vacuum-separated Hf<sub>0.5</sub>Zr<sub>0.5</sub>O<sub>2</sub> (-111) slab containing 6 cation layers and constructed from the monoclinic structure (space group P21/c), Hf and Zr in alternate planes, with 2 H2O taken up on each face, doped with 2 La for Hf and 1 O vacancy per 44 Å² cell, dopants in the middle layers
functional: one-shot HSE06 on r2SCAN+rVV10 orbitals and geometries
remark: not checked against measurements
La solution energy with hexagonal La<sub>2</sub>O<sub>3</sub> as reactant and monoclinic HfO<sub>2</sub> as product: 0.970 eV per La

a free-standing (001) film of 6 cation layers cut from antipolar orthorhombic (Pbca) HfO2, indexed on a 10.0 × 5.2 × 5.0 Å cell, bare, doped with 1 La for Hf and 1 interstitial H per 52 Å² cell, dopants in the second cation layer
functional: LDA on r2SCAN+rVV10 geometries
remark: not checked against measurements; includes a move of the H to the surface
energy to dissolve hexagonal La<sub>2</sub>O<sub>3</sub> along with H<sub>2</sub>O in the host and precipitate monoclinic HfO<sub>2</sub>: -0.826 eV per La
Δ(E<sub>vac</sub>,near − E<sub>vac</sub>,far) on doping (faces near to and far from the dopants): -0.94 eV

polar o-phase (Pca21) ZrO<sub>2</sub> (111) film with 6 layers of metal ions and vacuum on both sides, polar axis c, with 1 × (OH⁻ added on the positive face and H⁺ added on the negative face), doped with 1 La for Zr and 1 interstitial H per 46 Å² cell, dopants in the outermost cation layer at the polarization's negative face
functional: one-shot HSE06 on r2SCAN+rVV10 orbitals and geometries
remark: not checked against measurements
energy to dissolve hexagonal La<sub>2</sub>O<sub>3</sub> along with H<sub>2</sub>O in the host and precipitate monoclinic ZrO<sub>2</sub>: -1.641 eV per La